With PBEsol, we obtain for Pb3 Se1 Sn3 Te5 (#12) a ρ_calc of 7.465 g/cm³, a mean distance to the closest neighbouring atom of 3.115 angstrom, a cell length a of 44.41 angstrom, a b-axis length of 4.467 angstrom, a c-axis lattice parameter of 7.717 angstrom and a lattice angle β of the conventional cell of 99.93 °.
Calculations on the (110) surface of MgPd2Ga (Fm-3m) (4.4 Å film) with LDA yield a vacuum work function of 4.34 eV.
Calculations on the (001) surface of LaGaSe2 (Cmcm) (8.4 Å film) with HSE06 yield a valence band maximum below the vacuum level of 3.91 eV.
With PBEsol, we obtain for the (101) surface of Sn2 V1 (#140) (4.1 Å film) a vacuum work function of 4.29 eV.